r2SCAN+rVV10 gives In2Se3 (space group Cmc21) a calculated least direct gap of 1.13 eV. Experimentally, In2Se3 (phase not stated) has a smallest direct gap of 1.42 eV (direct).
DFT-r2SCAN gives a (0001)-oriented Nb3Al2C2 surface (space group P6_3/mmc) a surface energy of 1.3 J/m².
DFT-r2SCAN gives Na2Ge2O3 (space group I213) an energy of formation of -1.6 eV per atom.
DFT-r2SCAN predicts that Cs3WAsSe3 (space group Pnma) has an energy of formation of -1.0 eV per atom.
DFT-HSE06 gives (NH4)2InCl5·H2O (space group Pnma) a calculated band gap with spin-orbit coupling of 4.84 eV.
DFT-r2SCAN predicts that LiHf2RuBi2 (space group P4/mmm) has a volume of 22 Å³ per atom.
DFT-r2SCAN predicts that a neutral Se monovacancy (V_Se) in Mg11As4Se5 (space group C2/m) has a change of the net moment by a vacancy of 0.00 μB.
DFT-r2SCAN predicts that a (130)-oriented ScGe2 surface (space group Cmcm) has a work function of 4.2 eV.
r2SCAN+rVV10 predicts that GaRhSe3 (space group R3m) has a shear modulus of 28 GPa and a Young's modulus of 71 GPa.
DFT-HSE06 gives ThOs2P2 (space group P4/nmm) a calculated band gap of 0.0 eV.
DFT-HSE06 predicts that Rb3ScTeO6 (space group R-3c) has a calculated band gap of 4.2 eV.
r2SCAN+rVV10 gives AcPS (space group Pnma) a volume of 25 Å³ per atom.
DFT-r2SCAN predicts that Ba2MgS3 (space group Pnma) has an energy of formation of -2.2 eV per atom.
DFT-r2SCAN gives Ba15V32Sb2O83(SeO3)15 (space group Pm) an energy of formation of -2.3 eV per atom.
DFT-r2SCAN gives HfTiSi4 (space group Amm2) a volume of 15 Å³ per atom.
DFT-r2SCAN gives Rb2PtH4 (space group P4_2/mnm) an energy of formation of -0.5 eV per atom.
r2SCAN+rVV10 predicts that PbHfTi2O8 (space group C2/c) has a density of 7.56 g/cm³, an energy above competing phases of 16 meV/atom and a cohesive energy of 6.43 eV/atom.
DFT-HSE06 gives Tl2WO6 (space group P2_12_12_1) a net moment of 0.0 μB per atom.
DFT-r2SCAN predicts that LaTa3O9 (space group P6_3/m) has an energy of formation of -3.0 eV per atom.
r2SCAN+rVV10 gives RbSc13Ti6S32 (space group P-1) an energy of formation of -1.9 eV per atom.
DFT-r2SCAN gives NaCeGe2N4 (space group I-4) a volume of 13 Å³ per atom.
DFT-r2SCAN predicts that a (101)-oriented YCu4Al8 surface (space group I4/mmm) has a surface energy of 1.2 J/m².
RPBE predicts that the (112) surface of CaPdAs (space group I41md) has an adsorption energy of H by RPBE of 0.02 eV.
DFT-r2SCAN predicts that the (11-25) surface of ScMo3N6 (space group P6322) has a surface energy of 0.9 J/m².
DFT-r2SCAN predicts that Ba4Ga2O7 (space group P21/c) has an elongation of the equilibrium shape of 1.06, a flatness of the equilibrium shape of 1.29, a share of the equilibrium shape on its main form of face of 33 %, a mean surface energy of the equilibrium shape of 0.74 J/m², a formation energy of a 5 nm particle of -2.549 eV per atom and a sphericity of the equilibrium shape of 0.89.
DFT-r2SCAN gives a (11-20)-oriented Ni2Ga2Ge surface (space group P-3m1) (non-spin-polarized) a surface energy of 1.0 J/m².
r2SCAN+rVV10 predicts that Tl4TiS4 (space group P-43m) has an energy of formation of -0.7 eV per atom.
DFT-r2SCAN gives a neutral Na vacancy in Na3Li4SrAg2Mg2Te8 (space group Pm) a change of the net moment by a vacancy of 0.00 μB.
r2SCAN, against HSE06's band edges predicts that an interstitial F atom (F_i) in Be3Si3B2N8 (space group Pc) has a defect's donor level, below the conduction-band bottom of 4.30 eV, a defect's acceptor level, above the valence-band top of 2.76 eV and a defect's deepest level, from the nearer band edge of 2.76 eV.
HSE06+D3 gives Li3YIn2S6 (space group C2/m) an energy of formation of -1.4 eV per atom.
DFT-r2SCAN predicts that IrCuBe4 (space group F-43m) has a density of 8.75 g/cm³, an energy above competing phases of 60 meV/atom, a cohesive energy of 4.70 eV/atom and a states at Fermi level of 0.49 per eV per atom.
r2SCAN+rVV10 predicts that VS (space group C2/m) has a shear modulus of 66 GPa and a Young's modulus of 163 GPa.